Relaxed structures from a DFT study of Re on Hf's site in HfZrO4 (P21)

They can include metastable forms and reference structures, such as a clean host or a free molecule. Learned potentials proposed many of the starting structures, and made any amorphous part.

A periodic cell (Hf15O64ReZr16, charge -4, atomic moments summing to 1 μB), relaxed in r2SCAN with forces of up to 0.42 eV/Å left:
96
Lattice="-0.0046 0 10.5321 10.0993 0 5.2652 -0.0023 10.1551 5.266" pbc="T T T"
Zr 1.184 2.622 2.435
O 2.845 3.36 3.423
O 0.25 1.346 3.9
O 5.227 1.272 3.855
O 0.199 6.332 3.878
O 0.173 3.846 4.083
O 2.837 0.717 4.507
O 7.882 0.742 4.552
O 2.881 5.795 4.59
Hf 3.885 2.512 5.067
Hf 1.163 0.023 5.415
Hf 1.208 5.067 5.46
O 2.199 8.086 5.928
O 2.201 3.227 5.959
O 7.264 3.264 5.955
Re 1.389 9.967 6.344
O 4.849 1.249 6.45
O 9.982 1.355 6.481
O 4.854 6.312 6.47
O 4.879 3.773 6.705
O 7.259 0.707 7.14
O 2.144 0.689 7.169
O 2.152 5.643 7.236
O 7.192 5.762 7.205
Zr 1.181 2.541 7.748
Zr 6.254 2.49 7.738
Zr 6.191 7.616 7.737
Zr 1.193 7.652 7.7
Zr 9.093 0.005 8.007
Zr 3.711 10.039 7.981
Zr 3.839 0.003 8.108
Zr 3.865 5.023 8.124
Zr 8.909 5.1 8.085
O 2.896 3.184 8.639
O 7.943 3.246 8.603
O 2.961 8.155 8.634
O 7.889 8.288 8.598
O 0.037 1.402 8.99
O 5.291 1.226 9.083
O 5.251 6.311 9.146
O 0.152 6.383 9.166
O 0.2 3.866 9.348
O 5.243 8.873 9.309
O 5.214 3.758 9.401
O 0.166 8.899 9.364
O 2.923 0.68 9.792
O 7.96 0.746 9.798
O 7.892 5.769 9.842
O 2.859 5.811 9.861
Hf 8.948 7.616 10.303
Hf 8.95 2.542 10.36
Hf 3.891 7.606 10.383
Hf 3.735 2.383 10.472
Hf 6.21 5.015 10.718
Hf 1.15 5.169 10.717
Hf 6.218 10.145 10.688
O 7.278 3.269 11.24
O 2.197 3.495 11.218
O 7.212 8.306 11.189
O 2.197 8.365 11.223
O 5.054 1.26 11.64
O 9.92 1.275 11.692
O 4.857 6.311 11.733
O 9.911 6.313 11.732
O 9.756 8.796 11.819
O 9.919 3.796 11.95
O 4.873 8.869 11.919
O 4.891 3.772 12.029
O 2.657 1.369 12.254
O 7.273 0.67 12.437
O 2.144 5.844 12.487
O 7.215 5.774 12.463
Zr 6.245 2.477 13.014
Zr 6.259 7.626 12.973
Zr 1.16 7.691 13.032
Zr 3.849 5.082 13.334
Zr 8.93 5.096 13.338
O 2.946 8.27 13.845
O 7.925 3.286 13.881
O 7.948 8.311 13.863
O 5.25 6.328 14.386
O 0.137 8.838 14.471
O 5.231 3.8 14.639
O 5.29 8.868 14.567
O 7.89 5.812 15.115
Hf 8.963 2.516 15.601
Hf 3.921 7.595 15.596
Hf 8.914 7.636 15.623
Hf 6.297 10.149 15.915
Hf 6.229 5.043 15.983
O 7.23 8.318 16.496
O 9.865 6.404 17.047
O 4.853 8.857 17.148
O 9.898 8.914 17.147
O 9.895 3.873 17.193
Zr 8.974 10.152 18.615

A periodic cell (Hf15O64ReZr16, charge -5), relaxed in r2SCAN with forces of up to 0.32 eV/Å left:
96
Lattice="-0.0046 0 10.5321 10.0993 0 5.2652 -0.0023 10.1551 5.266" pbc="T T T"
Zr 1.291 2.378 2.361
O 2.858 3.367 3.423
O 5.178 1.244 3.777
O 0.204 6.322 3.86
O 0.226 1.336 3.968
O 0.14 3.851 4.121
O 2.806 0.751 4.505
O 7.85 0.78 4.535
O 2.868 5.853 4.601
Hf 3.88 2.524 5.044
Hf 1.127 0.034 5.409
Hf 1.213 5.049 5.445
O 2.217 3.248 5.966
O 7.266 3.277 5.953
O 2.343 8.34 6.064
O 4.844 1.252 6.393
O 9.809 1.342 6.531
O 4.863 6.354 6.471
Re 1.279 10.11 6.49
O 4.881 3.797 6.693
O 2.139 0.706 7.133
O 7.209 0.672 7.133
O 2.181 5.723 7.205
O 7.21 5.764 7.205
Zr 6.252 2.49 7.717
Zr 6.203 7.629 7.741
Zr 1.149 7.693 7.689
Zr 1.197 2.529 7.771
Zr 3.67 9.991 8.044
Zr 3.825 0 8.072
Zr 8.944 5.044 8.07
Zr 3.863 5.054 8.108
O 2.906 3.241 8.604
O 7.938 3.226 8.597
O 7.871 8.327 8.615
O 2.905 8.144 8.694
O 5.289 1.199 8.994
O 0.055 1.399 9.037
O 5.251 6.319 9.143
O 0.165 6.372 9.152
O 0.219 3.865 9.342
O 5.204 8.856 9.333
O 5.251 3.759 9.383
O 0.155 8.871 9.374
O 2.905 0.75 9.685
O 7.957 0.762 9.802
O 7.894 5.778 9.822
O 2.875 5.787 9.87
Hf 8.943 7.606 10.287
Hf 3.783 2.383 10.409
Hf 8.965 2.551 10.364
Hf 3.878 7.585 10.409
Hf 6.225 5.019 10.716
Hf 1.169 5.125 10.734
Hf 6.222 10.137 10.681
O 2.232 3.459 11.196
O 7.199 8.299 11.182
O 2.199 8.383 11.246
O 7.334 3.334 11.26
O 5.248 1.407 11.468
O 9.903 1.281 11.734
O 4.872 6.314 11.739
O 9.934 6.319 11.71
O 9.726 8.795 11.788
O 4.864 8.858 11.923
O 4.929 3.81 12.043
O 9.963 3.8 11.979
O 2.918 1.325 12.135
O 7.294 0.642 12.44
O 7.243 5.807 12.457
O 2.176 5.861 12.474
Zr 6.265 2.463 12.994
Zr 6.252 7.622 12.971
Zr 1.156 7.686 13.023
Zr 3.853 5.068 13.34
Zr 8.942 5.09 13.326
Zr 9.06 10.146 13.288
Zr 8.986 0.011 13.371
O 7.945 3.288 13.87
O 2.924 8.28 13.87
O 7.927 8.299 13.886
O 5.261 6.319 14.393
O 0.138 8.82 14.463
O 5.259 3.788 14.645
O 5.271 8.858 14.578
O 7.909 5.786 15.116
Hf 8.964 2.554 15.607
Hf 3.906 7.631 15.614
Hf 8.921 7.605 15.629
Hf 6.326 10.132 15.889
Hf 6.229 5.061 15.985
O 7.238 8.285 16.497
O 9.887 6.387 17.042
O 9.883 8.912 17.147
O 9.925 3.843 17.173
O 4.904 8.936 17.186

A periodic cell (Hf31O128ReZr32, charge +3), relaxed in r2SCAN:
192
Lattice="10.1016 -10.1551 -0.0009 -10.1016 -10.1551 0.0009 -10.097 0 -10.5312" pbc="T T T"
Hf -8.926 -15.257 -10.362
Hf -13.988 -15.228 -10.358
Hf -13.998 -10.162 -10.353
Hf -8.939 -10.16 -10.352
Hf -3.893 -10.139 -10.361
Hf -13.971 -5.06 -10.351
Hf -8.934 -5.068 -10.356
Re -19.074 -10.148 -10.327
O -7.973 -1.636 -9.899
O -7.903 -17.078 -9.811
O -7.905 -11.961 -9.826
O -12.966 -11.947 -9.834
O -2.835 -11.925 -9.803
O -12.964 -6.875 -9.817
O -2.858 -6.86 -9.829
O -7.9 -6.843 -9.816
O -10.216 -19.127 -9.459
O -10.303 -14 -9.335
O -5.247 -13.953 -9.322
O -15.441 -8.897 -9.326
O -10.323 -8.887 -9.326
O -5.244 -8.879 -9.33
O -10.297 -3.778 -9.309
O -5.252 -3.804 -9.341
O -10.303 -16.577 -9.121
O -5.238 -16.494 -9.137
O -15.373 -11.438 -9.144
O -10.292 -11.441 -9.108
O -5.229 -11.413 -9.13
O -0.132 -11.368 -9.107
O -10.289 -6.332 -9.124
O -5.239 -6.339 -9.124
O -8.068 -19.737 -8.664
O -7.959 -14.555 -8.61
O -13.001 -14.52 -8.611
O -2.888 -14.509 -8.612
O -13.041 -9.462 -8.597
O -7.955 -9.44 -8.606
O -2.849 -9.403 -8.635
O -7.921 -4.288 -8.64
Zr -13.972 -12.696 -8.068
Zr -8.925 -12.704 -8.06
Zr -3.892 -12.686 -8.057
Zr -8.934 -7.612 -8.055
Zr -3.886 -7.596 -8.056
Zr -8.911 -17.749 -8.029
Zr -13.964 -7.613 -8.047
Zr -8.939 -2.541 -8.002
Zr -11.301 -15.237 -7.737
Zr -6.241 -15.214 -7.73
Zr -16.312 -10.173 -7.705
Zr -11.3 -10.155 -7.72
Zr -6.254 -10.151 -7.732
Zr -1.246 -10.183 -7.674
Zr -11.297 -5.077 -7.719
Zr -6.242 -5.065 -7.733
O -7.213 -17.076 -7.202
O -12.275 -11.992 -7.177
O -7.213 -12 -7.192
O -2.158 -11.992 -7.178
O -12.272 -6.911 -7.175
O -7.229 -6.896 -7.174
O -2.176 -6.906 -7.174
O -7.218 -1.834 -7.21
O -9.934 -13.976 -6.676
O -4.871 -13.969 -6.669
O -14.98 -8.892 -6.66
O -4.878 -8.889 -6.677
O 0.14 -8.894 -6.722
O -9.925 -3.812 -6.659
O -4.88 -3.806 -6.669
O -9.931 -8.891 -6.649
O -9.901 -16.516 -6.478
O -4.872 -16.505 -6.469
O -14.982 -11.414 -6.473
O -4.858 -11.43 -6.468
O -9.917 -6.348 -6.455
O -4.867 -6.344 -6.459
O -9.922 -11.428 -6.429
O 0.179 -11.438 -6.435
O -7.26 -14.499 -5.978
O -2.207 -14.498 -5.957
O -12.312 -9.413 -5.957
O -2.217 -9.419 -5.95
O 2.801 -9.398 -6.036
O -7.271 -4.328 -5.97
O -2.208 -4.346 -5.968
O -7.266 -9.42 -5.947
Hf -6.223 -12.712 -5.45
Hf -6.23 -17.776 -5.431
Hf -11.285 -12.712 -5.43
Hf -1.181 -12.71 -5.403
Hf -11.28 -7.621 -5.421
Hf -6.229 -7.619 -5.439
Hf -1.187 -7.613 -5.433
Hf -6.23 -2.554 -5.423
Hf -8.938 -15.248 -5.114
Hf -3.883 -15.245 -5.095
Hf -13.983 -10.16 -5.092
Hf -8.939 -10.163 -5.077
Hf -3.89 -10.16 -5.1
Hf 1.164 -10.165 -5.086
Hf -8.933 -5.085 -5.087
Hf -3.881 -5.088 -5.089
O -2.861 -17.041 -4.556
O -2.853 -11.957 -4.56
O -7.875 -11.942 -4.56
O 2.202 -11.949 -4.565
O 2.191 -6.886 -4.577
O -7.899 -6.88 -4.535
O -2.864 -6.89 -4.549
O -2.834 -1.783 -4.545
O -5.248 -13.968 -4.064
O -0.195 -13.967 -4.054
O -5.254 -8.899 -4.079
O -0.207 -8.89 -4.08
O 4.847 -8.89 -4.07
O -5.244 -3.808 -4.058
O -0.186 -3.815 -4.08
O -10.303 -8.885 -4.021
O -5.248 -16.508 -3.865
O -0.185 -16.503 -3.86
O -5.226 -11.438 -3.873
O 4.875 -11.432 -3.859
O -0.192 -6.348 -3.871
O -10.243 -11.432 -3.782
O -0.184 -11.429 -3.843
O -5.239 -6.359 -3.845
O -7.942 -14.535 -3.368
O 2.159 -9.446 -3.359
O -2.901 -19.606 -3.336
O -2.898 -14.536 -3.338
O 2.158 -14.534 -3.336
O -2.929 -9.467 -3.323
O -7.935 -9.443 -3.289
O -2.887 -4.358 -3.343
Zr -3.893 -17.763 -2.801
Zr -8.871 -12.744 -2.828
Zr -3.845 -12.706 -2.798
Zr 1.18 -12.689 -2.784
Zr -8.902 -7.594 -2.805
Zr -3.874 -7.628 -2.786
Zr 1.175 -7.613 -2.8
Zr -3.861 -2.53 -2.792
Zr -6.21 -10.206 -2.556
Zr -6.233 -15.233 -2.466
Zr -1.179 -15.224 -2.467
Zr -1.197 -10.153 -2.461
Zr 3.858 -10.155 -2.463
Zr -11.324 -10.144 -2.473
Zr -6.235 -5.07 -2.467
Zr -1.18 -5.064 -2.478
O -2.156 -17.085 -1.926
O -7.208 -11.99 -1.927
O -2.158 -11.998 -1.913
O 2.894 -11.994 -1.916
O -7.213 -6.943 -1.871
O -2.172 -6.892 -1.921
O 2.879 -6.899 -1.919
O -2.106 -1.825 -1.905
O 0.184 -13.975 -1.394
O -4.891 -13.948 -1.39
O -5.036 -8.889 -1.385
O 0.153 -8.879 -1.403
O 5.222 -8.885 -1.402
O -4.873 -3.805 -1.4
O 0.164 -3.749 -1.404
O -9.845 -8.95 -1.32
O -4.865 -16.494 -1.203
O 0.183 -16.527 -1.203
O -4.867 -11.421 -1.21
O 0.18 -11.425 -1.184
O 5.259 -11.423 -1.195
O -4.838 -6.333 -1.191
O 0.185 -6.318 -1.202
O -9.866 -11.33 -1.019
O -2.212 -14.502 -0.706
O 2.853 -14.521 -0.686
O -2.267 -9.383 -0.713
O 2.829 -9.409 -0.702
O 7.903 -9.4 -0.71
O -2.205 -4.321 -0.693
O 2.815 -4.295 -0.72
O -7.499 -9.553 -0.6
Hf -1.234 -17.748 -0.199
Hf -6.208 -12.702 -0.192
Hf -1.18 -12.707 -0.158
Hf 3.869 -12.693 -0.167
Hf -1.187 -7.606 -0.172
Hf 3.857 -7.615 -0.166
Hf -6.173 -7.519 -0.128
Hf -1.22 -2.572 -0.135

A periodic cell (Hf31O128ReZr32, charge +1, atomic moments summing to 1.9 μB), relaxed in r2SCAN:
192
Lattice="10.1016 -10.1551 -0.0009 -10.1016 -10.1551 0.0009 -10.097 0 -10.5312" pbc="T T T"
Hf -13.975 -15.228 -10.36
Hf -8.924 -15.229 -10.362
Hf -13.979 -10.153 -10.357
Hf -8.927 -10.15 -10.36
Hf -3.874 -10.145 -10.362
Hf -13.975 -5.074 -10.36
Hf -8.93 -5.066 -10.362
Re -19.05 -10.173 -10.32
O -7.913 -1.666 -9.858
O -7.892 -17.018 -9.822
O -12.949 -11.951 -9.832
O -7.896 -11.951 -9.831
O -2.835 -11.943 -9.827
O -12.95 -6.874 -9.825
O -7.896 -6.856 -9.825
O -2.845 -6.874 -9.833
O -0.143 -8.925 -9.371
O -10.297 -13.969 -9.331
O -5.242 -13.956 -9.331
O -15.362 -8.885 -9.327
O -10.3 -8.874 -9.329
O -5.24 -8.876 -9.331
O -10.293 -3.778 -9.324
O -5.244 -3.798 -9.339
O -0.156 -11.386 -9.159
O -10.291 -16.528 -9.126
O -5.233 -16.501 -9.13
O -15.338 -11.425 -9.131
O -10.282 -11.421 -9.125
O -5.224 -11.415 -9.131
O -10.28 -6.329 -9.125
O -5.23 -6.337 -9.125
O -7.965 -19.613 -8.658
O -12.995 -14.526 -8.605
O -7.946 -14.527 -8.608
O -2.891 -14.522 -8.609
O -13.001 -9.45 -8.604
O -7.944 -9.441 -8.608
O -2.872 -9.431 -8.616
O -7.931 -4.315 -8.627
Zr -8.907 -17.753 -8.064
Zr -13.964 -12.687 -8.064
Zr -8.916 -12.685 -8.062
Zr -3.868 -12.683 -8.066
Zr -13.965 -7.606 -8.058
Zr -8.919 -7.602 -8.06
Zr -3.87 -7.598 -8.062
Zr -8.929 -2.527 -8.038
Zr -11.286 -15.225 -7.73
Zr -6.234 -15.22 -7.735
Zr -16.326 -10.15 -7.737
Zr -11.284 -10.144 -7.728
Zr -6.236 -10.144 -7.733
Zr -1.201 -10.148 -7.709
Zr -11.289 -5.066 -7.727
Zr -6.233 -5.059 -7.734
O -7.205 -17.07 -7.197
O -12.259 -11.986 -7.185
O -7.204 -11.987 -7.19
O -2.14 -11.986 -7.198
O -12.257 -6.907 -7.182
O -7.211 -6.896 -7.183
O -2.158 -6.91 -7.185
O -7.211 -1.833 -7.21
O -9.921 -13.96 -6.669
O -4.867 -13.959 -6.672
O -14.972 -8.885 -6.67
O -9.92 -8.878 -6.657
O -4.868 -8.879 -6.67
O 0.171 -8.881 -6.688
O -9.915 -3.798 -6.669
O -4.87 -3.803 -6.669
O -9.901 -16.498 -6.469
O -4.856 -16.497 -6.464
O -14.965 -11.413 -6.471
O -9.906 -11.417 -6.457
O -4.85 -11.42 -6.467
O 0.197 -11.421 -6.469
O -9.907 -6.337 -6.458
O -4.858 -6.338 -6.463
O -7.25 -14.492 -5.969
O -2.201 -14.489 -5.961
O -12.301 -9.411 -5.96
O -7.256 -9.413 -5.963
O -2.204 -9.416 -5.962
O 2.833 -9.408 -6.003
O -7.257 -4.33 -5.969
O -2.201 -4.339 -5.966
Hf -6.223 -17.769 -5.437
Hf -11.273 -12.692 -5.432
Hf -6.22 -12.693 -5.439
Hf -1.174 -12.694 -5.426
Hf -11.273 -7.612 -5.425
Hf -6.224 -7.614 -5.433
Hf -1.175 -7.609 -5.434
Hf -6.222 -2.538 -5.434
Hf -8.927 -15.233 -5.101
Hf -3.879 -15.231 -5.093
Hf -13.976 -10.154 -5.093
Hf -8.932 -10.151 -5.089
Hf 1.174 -10.15 -5.096
Hf -3.886 -10.15 -5.092
Hf -8.924 -5.077 -5.088
Hf -3.877 -5.079 -5.091
O -2.848 -17.029 -4.56
O -2.85 -11.952 -4.568
O -7.893 -11.948 -4.563
O 2.203 -11.95 -4.573
O -2.854 -6.881 -4.559
O 2.201 -6.879 -4.572
O -2.847 -1.798 -4.563
O -7.897 -6.875 -4.549
O -5.244 -13.957 -4.065
O -0.193 -13.958 -4.065
O -5.254 -8.884 -4.064
O -0.197 -8.881 -4.072
O 4.856 -8.881 -4.071
O -5.245 -3.801 -4.064
O -0.191 -3.803 -4.069
O -10.3 -8.876 -4.034
O -5.235 -16.499 -3.86
O -0.174 -16.499 -3.856
O -5.235 -11.418 -3.861
O -0.18 -11.419 -3.863
O 4.873 -11.423 -3.863
O -5.233 -6.346 -3.853
O -0.183 -6.342 -3.865
O -10.277 -11.421 -3.843
O 2.16 -9.445 -3.353
O -2.889 -19.608 -3.337
O -7.945 -14.528 -3.347
O -2.893 -14.526 -3.339
O 2.161 -14.526 -3.339
O -2.906 -9.452 -3.334
O -7.945 -9.446 -3.337
O -2.893 -4.365 -3.342
Zr -3.868 -17.764 -2.798
Zr -8.904 -12.693 -2.806
Zr -3.863 -12.686 -2.799
Zr 1.186 -12.683 -2.797
Zr -8.906 -7.607 -2.789
Zr -3.879 -7.616 -2.787
Zr 1.183 -7.604 -2.8
Zr -3.862 -2.527 -2.797
Zr -6.234 -15.219 -2.466
Zr -1.18 -15.223 -2.466
Zr -6.252 -10.169 -2.478
Zr -11.281 -10.141 -2.455
Zr -1.187 -10.144 -2.467
Zr 3.868 -10.145 -2.468
Zr -6.232 -5.069 -2.462
Zr -1.185 -5.066 -2.471
O -2.145 -17.079 -1.921
O -7.189 -12.013 -1.934
O -2.155 -11.988 -1.922
O 2.898 -11.986 -1.925
O -7.207 -6.923 -1.904
O -2.166 -6.904 -1.922
O 2.891 -6.901 -1.921
O -2.126 -1.827 -1.924
O 0.184 -13.96 -1.403
O -4.875 -13.949 -1.394
O -4.937 -8.893 -1.391
O 0.175 -8.877 -1.405
O 5.233 -8.881 -1.402
O -4.867 -3.806 -1.404
O 0.174 -3.785 -1.405
O -9.863 -8.914 -1.332
O -4.855 -16.492 -1.2
O 0.195 -16.506 -1.198
O -9.86 -11.385 -1.163
O -4.854 -11.424 -1.196
O 0.194 -11.417 -1.199
O 5.256 -11.419 -1.2
O -4.862 -6.349 -1.186
O 0.192 -6.332 -1.2
O -2.201 -14.495 -0.701
O 2.849 -14.492 -0.698
O -7.345 -9.47 -0.673
O -2.219 -9.403 -0.704
O 2.846 -9.409 -0.703
O 7.908 -9.409 -0.702
O -2.201 -4.329 -0.697
O 2.838 -4.311 -0.698
Hf -1.18 -17.765 -0.176
Hf -6.211 -12.685 -0.179
Hf -1.174 -12.693 -0.169
Hf 3.878 -12.689 -0.171
Hf -1.177 -7.607 -0.171
Hf 3.874 -7.609 -0.168
Hf -1.18 -2.537 -0.17
Hf -6.23 -7.605 -0.146

A periodic cell (Hf31O128ReZr32, charge -1, atomic moments summing to 2 μB), relaxed in r2SCAN:
192
Lattice="10.1016 -10.1551 -0.0009 -10.1016 -10.1551 0.0009 -10.097 0 -10.5312" pbc="T T T"
Hf -13.948 -15.26 -10.367
Hf -8.933 -15.205 -10.359
Hf -3.878 -10.158 -10.362
Hf -13.973 -10.147 -10.362
Hf -8.922 -10.144 -10.364
Hf -13.988 -5.086 -10.363
Hf -8.914 -5.065 -10.356
Re -18.955 -10.405 -10.012
O -2.888 -11.977 -9.851
O -7.909 -2.039 -9.926
O -7.892 -16.971 -9.823
O -7.9 -11.95 -9.835
O -12.944 -11.945 -9.826
O -12.946 -6.874 -9.833
O -7.898 -6.884 -9.844
O -2.837 -6.89 -9.834
O -0.129 -8.903 -9.36
O -5.252 -13.961 -9.337
O -10.299 -13.944 -9.326
O -15.305 -8.877 -9.317
O -10.292 -8.875 -9.347
O -5.242 -8.883 -9.332
O -10.297 -3.814 -9.338
O -5.216 -3.824 -9.341
O -10.292 -16.496 -9.131
O -5.23 -16.502 -9.114
O -0.313 -11.481 -9.148
O -15.344 -11.43 -9.139
O -10.276 -11.411 -9.13
O -5.245 -11.422 -9.122
O -5.223 -6.351 -9.126
O -10.279 -6.342 -9.135
O -7.844 -19.494 -8.571
O -12.985 -14.53 -8.606
O -7.945 -14.504 -8.598
O -2.896 -14.528 -8.609
O -2.884 -9.45 -8.608
O -12.981 -9.445 -8.61
O -7.939 -9.447 -8.612
O -7.941 -4.403 -8.598
Zr -8.913 -17.733 -8.079
Zr -13.96 -12.689 -8.065
Zr -8.915 -12.672 -8.059
Zr -3.864 -12.683 -8.069
Zr -13.958 -7.594 -8.065
Zr -8.91 -7.597 -8.073
Zr -3.855 -7.609 -8.071
Zr -8.906 -2.498 -8.096
Zr -11.278 -15.217 -7.729
Zr -6.234 -15.22 -7.734
Zr -16.288 -10.136 -7.712
Zr -11.281 -10.141 -7.737
Zr -6.229 -10.136 -7.731
Zr -1.173 -10.13 -7.722
Zr -6.231 -5.073 -7.736
Zr -11.268 -5.045 -7.744
O -7.208 -17.045 -7.174
O -12.252 -11.991 -7.19
O -7.211 -11.972 -7.181
O -2.165 -11.974 -7.186
O -12.247 -6.895 -7.199
O -7.194 -6.915 -7.198
O -2.153 -6.902 -7.185
O -7.192 -1.804 -7.195
O -4.872 -13.953 -6.673
O -9.918 -13.947 -6.663
O -14.95 -8.869 -6.654
O -9.917 -8.874 -6.705
O -4.863 -8.877 -6.668
O 0.191 -8.859 -6.679
O -9.917 -3.778 -6.669
O -4.866 -3.8 -6.673
O -9.904 -16.479 -6.46
O -4.849 -16.487 -6.462
O -14.933 -11.415 -6.462
O -9.908 -11.412 -6.46
O -4.856 -11.412 -6.461
O 0.191 -11.389 -6.467
O -9.896 -6.326 -6.475
O -4.85 -6.34 -6.46
O -7.251 -14.479 -5.961
O -2.198 -14.478 -5.973
O -12.301 -9.407 -5.977
O -7.247 -9.403 -5.964
O -2.201 -9.402 -5.964
O -7.246 -4.325 -5.966
O -2.198 -4.33 -5.961
O 2.869 -9.403 -5.949
Hf -6.218 -17.755 -5.43
Hf -11.27 -12.684 -5.427
Hf -6.223 -12.68 -5.427
Hf -1.166 -12.679 -5.445
Hf -11.269 -7.602 -5.45
Hf -6.221 -7.607 -5.43
Hf -1.174 -7.602 -5.434
Hf -6.219 -2.531 -5.444
Hf -8.925 -15.213 -5.088
Hf -3.868 -15.22 -5.098
Hf -8.919 -10.15 -5.107
Hf -13.967 -10.14 -5.084
Hf -3.889 -10.141 -5.089
Hf 1.183 -10.139 -5.103
Hf -8.927 -5.059 -5.102
Hf -3.876 -5.074 -5.092
O -2.845 -17.023 -4.571
O -7.901 -11.952 -4.56
O -2.844 -11.936 -4.567
O 2.206 -11.945 -4.574
O -7.895 -6.854 -4.581
O -2.852 -6.873 -4.558
O 2.207 -6.86 -4.561
O -2.841 -1.787 -4.559
O -5.242 -13.951 -4.071
O -0.191 -13.942 -4.068
O -10.279 -8.881 -4.148
O -5.253 -8.872 -4.058
O -0.192 -8.871 -4.074
O 4.856 -8.874 -4.063
O -5.247 -3.799 -4.067
O -0.195 -3.792 -4.058
O -5.221 -16.495 -3.863
O -0.194 -16.485 -3.872
O -5.237 -11.404 -3.858
O -0.175 -11.407 -3.865
O 4.874 -11.416 -3.865
O -5.229 -6.337 -3.853
O -0.182 -6.334 -3.862
O -10.273 -11.415 -3.848
O -2.883 -14.506 -3.354
O -2.884 -19.58 -3.349
O -7.95 -14.518 -3.334
O 2.156 -14.524 -3.339
O -7.96 -9.453 -3.331
O -2.897 -9.44 -3.34
O 2.153 -9.444 -3.34
O -2.894 -4.366 -3.345
Zr -3.856 -17.755 -2.792
Zr -8.915 -12.658 -2.766
Zr -3.864 -12.668 -2.813
Zr 1.187 -12.673 -2.803
Zr -8.94 -7.601 -2.81
Zr -3.886 -7.612 -2.782
Zr 1.183 -7.598 -2.8
Zr -3.868 -2.53 -2.796
Zr -6.238 -15.229 -2.479
Zr -1.181 -15.208 -2.461
Zr -11.271 -10.135 -2.469
Zr -1.183 -10.135 -2.473
Zr 3.869 -10.139 -2.474
Zr -6.244 -5.086 -2.454
Zr -1.185 -5.06 -2.464
Zr -6.286 -10.155 -2.418
O -2.19 -16.999 -1.903
O -7.163 -12.032 -1.946
O -2.149 -11.975 -1.927
O 2.894 -11.98 -1.926
O -7.213 -6.938 -1.915
O -2.161 -6.908 -1.927
O 2.901 -6.925 -1.936
O -2.148 -1.846 -1.925
O -10.103 -8.739 -1.585
O -4.847 -13.975 -1.421
O 0.179 -13.929 -1.403
O -4.902 -8.897 -1.393
O 0.178 -8.871 -1.41
O 5.227 -8.883 -1.408
O -4.876 -3.813 -1.407
O 0.183 -3.789 -1.401
O -4.862 -16.503 -1.198
O 0.202 -16.452 -1.195
O -4.824 -11.429 -1.206
O 0.198 -11.401 -1.203
O 5.242 -11.421 -1.205
O -4.877 -6.363 -1.18
O 0.199 -6.33 -1.202
O -9.888 -11.36 -1.132
O -2.198 -14.464 -0.695
O 2.838 -14.477 -0.704
O -2.208 -9.404 -0.705
O 2.85 -9.415 -0.702
O 7.871 -9.414 -0.696
O -2.21 -4.355 -0.705
O 2.883 -4.392 -0.708
O -7.283 -9.494 -0.604
Hf -1.142 -17.798 -0.197
Hf -6.157 -12.74 -0.203
Hf -1.171 -12.674 -0.172
Hf 3.875 -12.69 -0.172
Hf -1.172 -7.602 -0.175
Hf 3.88 -7.614 -0.173
Hf -1.185 -2.529 -0.185
Hf -6.283 -7.671 -0.143
